First-principles data

When an O atom (bonded to 1 In and 2 Ga; 3.78 Å from the defect) at interstitial H (charge +1; as a hydroxyl; nearest metals Ga at 2.3 Å, Zn at 2.6 Å, Zn at 2.8 Å, Ga at 3.3 Å and In at 3.5 Å) in amorphous InGaZnO4 with a low mass density of 5.24 g cm⁻³ is calculated with r2SCAN meta-GGA (remark: such values missed their lab check; a learned potential made the glass), the NQCC C_Q for ¹⁷O is 5.21 MHz and the electric field gradient asymmetry parameter is 0.63.

We ran HSE06 on r²SCAN geometries on an O atom (bonded to 1 In, 1 Ga and 1 Zn at 1.84 to 2.16 Å) in amorphous In-Ga-Zn oxide (In:Ga:Zn = 1:3:2) (defect-free, quenched sample 3) (remark: such values missed their lab check; a learned potential made the glass) and found that its NQCC C_Q for ¹⁷O is 4.96 MHz.

When an O atom (bonded to 2 In and 1 Ga; 2.93 Å from the defect) at interstitial H (charge -1; as H on metal; nearest metals Ga at 1.7 Å, Ga at 1.7 Å, Ga at 2.8 Å, Ga at 3.1 Å and Zn at 3.3 Å) in amorphous In-Ga-Zn oxide (In:Ga:Zn = 2:1:1) is calculated with r2SCAN meta-GGA (remark: such values missed their lab check; a learned potential made the glass; usually not the lowest form at this charge), the NQCC C_Q for ¹⁷O is 5.46 MHz and the electric field gradient asymmetry parameter is 0.40.

We ran r²SCAN with semicore states on an O atom (bonded to 2 Ga and 1 Zn at 1.80 to 1.93 Å) in a-GaZnO (Ga:Zn = 2:1) (defect-free, quenched sample 2) (remark: such values missed their lab check; a learned potential made the glass) and found that its NQCC C_Q for ¹⁷O is 5.48 MHz.